Within PET-OMat-S (machine-learned potential), Mn<sub>4</sub>BC in #97 (remark: doubtful: the cell and its end members may not have kept one structure) is found to have a mixing energy relative to Mn<sub>2</sub>B and Mn<sub>2</sub>C in the I4/mcm structure of 23.18 meV/atom.
Within DFT-PBEsol, Mn8BC3 in P422 (remark: doubtful: the cell and its end members may not have kept one structure) is found to have a mixing energy relative to Mn<sub>2</sub>B and Mn<sub>2</sub>C in the I4/mcm structure of 10.28 meV/atom.